When Cu at the (11-24)[1-100] symmetric tilt grain boundary in hcp Ru (substituting for Ru, 1.55 solute atoms per nm²) is calculated with LAK + Landauer transport (remark: the same calculation in r2SCAN missed its lab check on pure metals' clean boundaries; may not be converged), the solute-induced increase in specific grain boundary resistance is -0.054 fΩ m², the area-normalized resistance is 0.694 fΩ m², the mean electron reflectivity is 55.1 % and the G/A (Landauer) is 0.7934 ×10¹⁵ S/m².
We ran LAK + Landauer transport on O at the asymmetric 35.4° grain boundary (1 -4 1)/(-11 -4 5) (Σ27) in fcc Cu (lowest arrangement found, 9.83 solute atoms per nm²) (remark: the same calculation in r2SCAN missed its lab check on pure metals' clean boundaries; the solute changed the boundary's structure; a lower structure may exist) and found that its solute-induced increase in specific grain boundary resistance is 1.96 fΩ m², its area-normalized resistance is 2.14 fΩ m², its mean electron reflectivity is 70.7 % and its G/A (Landauer) is 0.3309 ×10¹⁵ S/m².
When P at the grain boundary of a Σ13 (431)[$\bar{1}$11] symmetric tilt bicrystal of bcc Mo (substituting for Mo, 3.95 solute atoms per nm²) is calculated with LAK + Landauer transport (remark: the same calculation in r2SCAN missed its lab check on pure metals' clean boundaries; the solute changed the boundary's structure; may not be converged), the solute-induced increase in specific grain boundary resistance is 0.158 fΩ m², the area-normalized resistance is 1.02 fΩ m², the mean electron reflectivity is 53.7 % and the G/A (Landauer) is 0.5265 ×10¹⁵ S/m².
When Al substituting for Ru at the Σ5 (210)[001] symmetric tilt grain boundary in CsCl-type RuAl (0.84 solute atoms per nm²) is calculated with r2SCAN + Landauer transport (remark: this method missed its lab check on pure metals' clean boundaries; may not be converged), the solute-induced increase in specific grain boundary resistance is 0.38 fΩ m², the area-normalized resistance is 2.19 fΩ m², the mean electron reflectivity is 74.5 % and the G/A (Landauer) is 0.3405 ×10¹⁵ S/m².
We ran LAK + Landauer transport on the fcc Ir Σ11 (113)[1$\bar{1}$0] symmetric tilt GB with Ag at the boundary (substituting for Ir, 8.16 solute atoms per nm²) (remark: the same calculation in r2SCAN missed its lab check on pure metals' clean boundaries; may not be converged) and found that its solute-induced increase in specific grain boundary resistance is 0.577 fΩ m², its area-normalized resistance is 0.876 fΩ m², its mean electron reflectivity is 63.7 % and its G/A (Landauer) is 0.7277 ×10¹⁵ S/m².
We ran PBEsol + Landauer transport on F in fcc Rh (at the Σ5 (001) twist GB) (substituting for Rh, 2.77 solute atoms per nm²) (remark: the same calculation in r2SCAN missed its lab check on pure metals' clean boundaries; the solute changed the boundary's structure; may not be converged) and found that its solute-induced increase in specific grain boundary resistance is 0.094 fΩ m², its area-normalized resistance is 0.515 fΩ m², its mean electron reflectivity is 54.9 % and its G/A (Landauer) is 1.066 ×10¹⁵ S/m².
When interstitial H at the Σ9(221)[1$\bar{1}$0] STGB in CsCl-type NiAl (4.06 solute atoms per nm²) is calculated with r2SCAN + Landauer transport (remark: this method missed its lab check on pure metals' clean boundaries; a lower structure may exist; may not be converged), the solute-induced increase in specific grain boundary resistance is 0.020 fΩ m², the area-normalized resistance is 1.14 fΩ m², the mean electron reflectivity is 54.7 % and the G/A (Landauer) is 0.4799 ×10¹⁵ S/m².
We ran PBEsol + Landauer transport on the θ-CuAl$_{2}$ asymmetric 31° ($\bar{5}$ $\bar{3}$ 4)/($\bar{3}$ 2 1) GB with interstitial C (site ranked 50 of 95 from the most stable by a learned potential, 0.91 solute atoms per nm²) (remark: the same calculation in r2SCAN missed its lab check on pure metals' clean boundaries) and found that its solute-induced increase in specific grain boundary resistance is 0.115 fΩ m², its area-normalized resistance is 1.05 fΩ m², its mean reflection coefficient for electrons arriving from the ($\bar{5}$ $\bar{3}$ 4) grain is 51.4 %, its mean reflection coefficient for electrons arriving from the ($\bar{3}$ 2 1) grain is 49.8 % and its G/A (Landauer) is 0.4836 ×10¹⁵ S/m².
When the interstitially N-doped (110) twin boundary in MnP-type NiSi (2.94 solute atoms per nm²) is calculated with PBEsol + Landauer transport (remark: the same calculation in r2SCAN missed its lab check on pure metals' clean boundaries), the solute-induced increase in specific grain boundary resistance is 0.63 fΩ m², the area-normalized resistance is 1.78 fΩ m², the mean electron reflectivity is 52.3 % and the G/A (Landauer) is 0.2942 ×10¹⁵ S/m².
We ran LAK + Landauer transport on Si substituting for Ti at the asymmetric 82° grain boundary (-1 3 -2)/(-1 0 1) in C54 TiSi2 (lowest arrangement found, 2.48 antisite atoms per nm², with a the shortest axis and c the longest) (remark: the same calculation in r2SCAN missed its lab check on pure metals' clean boundaries; includes any change in the boundary's own structure) and found that its solute-induced increase in specific grain boundary resistance is 0.22 fΩ m².